Computed values

## AuCu5Zn2 in Pbam
PBEsol results
near-Fermi-level density of states (DOS, window half-width ≈ 0.4 eV): 0.293 states/eV per atom

## Sc$_{3}$BiC in R$\bar{3}$m
HSE06 results
near-Fermi-level density of states (DOS, window half-width ≈ 0.4 eV): 0.556 states/eV per atom

## A15 Nb$_{3}$Si in Pm$\bar{3}$n, vanadium atom occupying a Nb lattice site, on 1 of 24 sublattice sites
PBEsol results
near-Fermi-level density of states (DOS, window half-width ≈ 0.4 eV): 1.077 states/eV per atom

## Hf6PdIn2 in P-62m, Sn substituting for In, 1 in 6
r²SCAN+SOC results
near-Fermi-level density of states (DOS, window half-width ≈ 0.4 eV): 0.813 states/eV per atom

## MgLa$_{3}$Bi$_{5}$ in P6$_{3}$/mcm, Cd$_{\mathrm{Mg}}$, on 1 of 4 sublattice sites
HSE06 results
near-Fermi-level density of states (DOS, window half-width ≈ 0.4 eV): 0.506 states/eV per atom

## Sc$_{3}$NiGa$_{2}$Al$_{3}$ in P31m, Cd$_{\mathrm{Ga}}$, on 1 of 6 sublattice sites
r²SCAN results
near-Fermi-level density of states (DOS, window half-width ≈ 0.4 eV): 0.328 states/eV per atom

## TaNbMoMn in P4mm, Fe$_{\mathrm{Mn}}$, on 1 of 8 sublattice sites
r²SCAN+rVV10 results
near-Fermi-level density of states (DOS, window half-width ≈ 0.4 eV): 0.616 states/eV per atom

## Pd$_{4}$S in P$\bar{4}$2$_{1}$c
PBEsol results
near-Fermi-level density of states (DOS, window half-width ≈ 0.4 eV): 0.613 states/eV per atom

## YNiGa2 in Cmcm
vdW-DF3-opt2 results
near-Fermi-level density of states (DOS, window half-width ≈ 0.4 eV): 0.451 states/eV per atom

## PuCl3 in P63/m
r²SCAN results
remark: doubtful
near-Fermi-level density of states (DOS, window half-width ≈ 0.4 eV): 0.799 states/eV per atom
spin polarisation near the Fermi level: 100 %

## Sn8Ge7Si in P1, P substituting for Ge (site 6 of 7), 1 in 14
r²SCAN+SOC results
near-Fermi-level density of states (DOS, window half-width ≈ 0.4 eV): 0.140 states/eV per atom

## VSn4S3Se7 in P3m1, Sb substituting for Sn (site 2 of 4), 1 in 12
HSE06+D3(BJ) results
near-Fermi-level density of states (DOS, window half-width ≈ 0.4 eV): 0.130 states/eV per atom
spin polarisation near the Fermi level: 34.96 %
largest atomic spin magnetic moment: 1.837 μ_B

## Pb$_{6}$Se$_{5}$ in C2/m
r²SCAN results
near-Fermi-level density of states (DOS, window half-width ≈ 0.4 eV): 0.167 states/eV per atom

## MnCo$_{3}$B$_{2}$ in Fmm2, neutral Co$_{\mathrm{B}}$, 36-atom supercell
r²SCAN results
near-Fermi-level density of states (DOS, window half-width ≈ 0.4 eV): 0.592 states/eV per atom
spin polarisation near the Fermi level: -23.31 %
total magnetization of the cell: 41.97 μ_B
largest atomic spin magnetic moment: 2.907 μ_B

## LiVO$_{2}$ in I4$_{1}$/amd, neutral O$_{\mathrm{i}}$, 32-atom supercell
r²SCAN+D3(BJ) results
near-Fermi-level density of states (DOS, window half-width ≈ 0.4 eV): 0.249 states/eV per atom
total magnetization of the cell: 0.013 μ_B
largest atomic spin magnetic moment: 1.501 μ_B

## PtGaSi in P4/nmm, neutral Si$_{\mathrm{Ga}}$, 24-atom supercell
optB88-vdW results
near-Fermi-level density of states (DOS, window half-width ≈ 0.4 eV): 0.281 states/eV per atom

## Pd$_{5}$In$_{2}$Ge in Pbam
r²SCAN results
near-Fermi-level density of states (DOS, window half-width ≈ 0.4 eV): 0.352 states/eV per atom

## PtPdSi in Pnma
HSE12 results
near-Fermi-level density of states (DOS, window half-width ≈ 0.4 eV): 0.134 states/eV per atom

## paramontroseite VO$_{2}$, Pb$_{\mathrm{V}}$, on 1 of 8 sublattice sites
r²SCAN results
near-Fermi-level density of states (DOS, window half-width ≈ 0.4 eV): 0.218 states/eV per atom
spin polarisation near the Fermi level: 91.95 %
total magnetization of the cell: 5 μ_B
largest atomic spin magnetic moment: 0.979 μ_B

## Ge$_{2}$Si$_{2}$C in Imm2
optPBE-vdW results
near-Fermi-level density of states (DOS, window half-width ≈ 0.4 eV): 0.097 states/eV per atom

## Mn$_{2}$Ni$_{3}$ in C2/m
BEEF-vdW results
near-Fermi-level density of states (DOS, window half-width ≈ 0.4 eV): 1.710 states/eV per atom
spin polarisation near the Fermi level: -1.20 %
largest atomic spin magnetic moment: 0.120 μ_B

## Ca$_{4}$Pd$_{2}$N in I4/mmm
PBEsol results
near-Fermi-level density of states (DOS, window half-width ≈ 0.4 eV): 0.433 states/eV per atom

## Au$_{2}$Zn$_{2}$Al in P2/c
HSE06 results
near-Fermi-level density of states (DOS, window half-width ≈ 0.4 eV): 0.252 states/eV per atom

## TaMo$_{3}$Se$_{7}$Cl in Amm2, dopants close together
optB88-vdW results
near-Fermi-level density of states (DOS, window half-width ≈ 0.4 eV): 0.489 states/eV per atom